Computed values

| compound | case | functional | bond length averaged over the stretching bonds [Å] |
|---|---|---|---|
| α-cristobalite SiO2(101) with 4.9 single silanols per nm² | band of the antisymmetric Hf-Cl stretch of Cl bonded to Hf (one mode per cell) at the reacting site before the step O-HfCl3* + iPrOH → O-HfCl2(OiPr)* + HCl (earlier: HfCl4 binds at O-H and loses Cl as HCl), 1.6 nm² cell | GGA-PBEsol | 2.369 |